Nb_2 on hydroxylated monoclinic HfO2(-111) (2.3 terminal, 2.3 bridging OH per nm²), lowest form found, unreacted with the surface / rev-vdW-DF2 (remark: the same calculation in r2SCAN+rVV10 missed its lab check; rests on an intact structure that is metastable against reacting with the surface) / Eb/n relative to isolated adatoms (positive = attractive): 1.33 eV / energy required to detach a single atom from the cluster onto the bare surface as an isolated adatom: 2.67 eV / energy per metal atom referenced to the bulk phase of the metal: 3.02 eV